Simulation summary

LAU-framework SiO$_{2}$ at a temperature of 216 K and a pressure of 3 bar by PBE-D3(BJ) => energy above the quartz form 11.5 kJ/mol per T